Computed values

At the r²SCAN level, neutral Va(Nb) in Nb₂BGe (space group P6₃/mmc) (32-atom simulation cell) shows a D(E) averaged from about 0.4 eV below to about 0.4 eV above E_F of 0.434 states/eV per atom.

At the r²SCAN level, Si(Ge) in V₄GaGe (space group P4/mmm) (1/4 substitution) shows a D(E) averaged from about 0.4 eV below to about 0.4 eV above E_F of 0.725 states/eV per atom.

At the HSE12s level, Ni substituting for Sn (10-fold site) in Pt2Sn3 (space group P63/mmc) (5.56% Ni) shows a D(E) averaged from about 0.4 eV below to about 0.4 eV above E_F of 0.294 states/eV per atom.

At the HSE12 level, Ca₂LaAlN (space group P4/mmm) shows a D(E) averaged from about 0.4 eV below to about 0.4 eV above E_F of 0.553 states/eV per atom.

At the r2SCAN+D4 level, a neutral Se vacancy (next to 3 Ba and 3 La) in BaLa2Se3 (space group P-3m1) (24-atom cell) shows a D(E) averaged from about 0.4 eV below to about 0.4 eV above E_F of 0.518 states/eV per atom.

According to HSE06, CaLaAgSi₃ (space group Fmmm) has a D(E) averaged from about 0.4 eV below to about 0.4 eV above E_F of 0.310 states/eV per atom.

At the OFR2 level, gamma-TiAl shows a D(E) averaged from about 0.4 eV below to about 0.4 eV above E_F of 0.843 states/eV per atom.

At the GGA-PBEsol level, neutral Va(Ti) (4-fold site) in Ti₄GaC₂ (space group Cmcm) (42-atom simulation cell) shows a D(E) averaged from about 0.4 eV below to about 0.4 eV above E_F of 0.566 states/eV per atom.